DFT results

Q: What does r²SCAN+U give for CuWO4 (P-1)?
A: The rigidity modulus is 27 GPa and the Young's modulus E is 70 GPa.

Q: What does DFT-PBEsol give for CaSc3V2Mo2C8 (P3m1)?
A: The rigidity modulus is 144 GPa and the Young's modulus E is 354 GPa.

Task: estimate the DFT-r2SCAN result for Hf3NH3 (R3m).
Answer: rigidity modulus 71 GPa and Young's modulus E 189 GPa

Q: What does DFT-r2SCAN give for Ra8Hg4Sn3Bi (Pm-3m)?
A: The rigidity modulus is 14 GPa and the Young's modulus E is 34 GPa.

Task: estimate the DFT-PBEsol result for Nd2MgO3 (Immm).
Answer: rigidity modulus 85 GPa and Young's modulus E 211 GPa

Task: estimate the DFT-PBEsol result for Li12Al3Si4 (I-43d).
Answer: rigidity modulus 12 GPa and Young's modulus E 32 GPa

Q: What does r²SCAN+rVV10 give for Sn3Ge4Si (Pmn21)?
A: The rigidity modulus is 42 GPa and the Young's modulus E is 103 GPa.

Q: What does r²SCAN+U give for TaVO5 (Cc)?
A: The rigidity modulus is 38 GPa and the Young's modulus E is 92 GPa.